At the DD-PBE0 level, BaSrHf2O6 (space group Fm-3m) shows a calculated band gap of 5.82 eV. At the SOGGA level, InGa₆As₆Sb (space group R3m) (external pressure of 8 GPa) shows a volume of 21.8 Å³/atom. According to MACE-MPA-0 (machine-learned potential), Ge₂AlTaO₆ (space group R-3) (R-3 configuration, 100% heteroatomic pairs) (remark: doubtful: it includes the strain energy of another functional's geometry) has a formation energy of -2.34 eV/atom. According to HSE06, scandium zirconium arsenide (ScZr₂As) (space group Cmcm) has a density of states within about 0.2 eV of the Fermi level of 0.623 states/eV per atom. At the PET-MAD-S 1.6 (machine-learned potential) level, AlB₄P₅ (space group R3m) shows an elastic constant C44 of 92.06 GPa, a Poisson's ratio (Hill average) of 0.197, a Vickers hardness (empirical estimate) of 16.18 GPa, a longitudinal speed of sound in a polycrystal of 9.977 km/s, a transverse speed of sound in a polycrystal of 6.132 km/s and an elastic Debye temperature of 854.2 K. According to HSE03, niobium antimonide (NbSb) (space group P2₁3) has a bulk modulus of 151 GPa. According to TM, bismuth gold fluoride (BiAuF₆) (space group Fm-3m) has a density of states within about 0.2 eV of the Fermi level of 0.454 states/eV per atom. According to r2SCAN, Ta3Hf4 (space group I4/mmm) has an elastic constant C33 of 159.8 GPa, an elastic constant C44 of 48.33 GPa, a Poisson's ratio (Hill average) of 0.359, a longitudinal speed of sound in a polycrystal of 3.525 km/s, a transverse speed of sound in a polycrystal of 1.654 km/s and an elastic Debye temperature of 202.9 K.